DFT results

crystal, space group, system, theory, result, experimental value
TiPdSi, "Pnma, No. 62", -, r2SCAN, D_calc 6.87 g/cc; E_compound − E_competing phases -93 meV per atom; cohesive energy 5.35 eV/atom; density of states at the Fermi level 0.13 per eV per atom, -
Ca2AgGa, Amm2, -, r2SCAN, D_calc 4.06 g/cc; E_compound − E_competing phases 46 meV per atom; cohesive energy 2.84 eV/atom; density of states at the Fermi level 0.83 per eV per atom, -
LiSr2InGe2, "Pnma, No. 62", -, r2SCAN+rVV10, D_calc 4.92 g/cc; E_compound − E_competing phases -28 meV per atom; cohesive energy 3.37 eV/atom; density of states at the Fermi level 0.01 per eV per atom, -
Ru5In2Ga9, "I4/mmm, No. 139", -, r2SCAN, D_calc 8.95 g/cc; E_compound − E_competing phases 227 meV per atom; cohesive energy 4.04 eV/atom; density of states at the Fermi level 0.24 per eV per atom, -
YUPt6, "P4/mmm, No. 123", -, r2SCAN, D_calc 17.78 g/cc; E_compound − E_competing phases -8 meV per atom; cohesive energy 6.45 eV/atom; density of states at the Fermi level 0.62 per eV per atom, -
Hg8Cd7PtTe8Se8, "P1, No. 1", NM calculation, r2SCAN+rVV10, D_calc 7.11 g/cc; cohesive energy 2.30 eV/atom, -
AlTaO4, "P2/c, No. 13", -, r2SCAN+rVV10, D_calc 7.55 g/cc; E_compound − E_competing phases 8 meV per atom; cohesive energy 7.17 eV/atom, "AlTaO4 (alumotantite, Pbcn): density = 7.47 g/cm³"
Ti4Al3C6, P63/mmc, -, r2SCAN, D_calc 4.16 g/cc; E_compound − E_competing phases 38 meV per atom; cohesive energy 6.43 eV/atom; density of states at the Fermi level 0.09 per eV per atom, -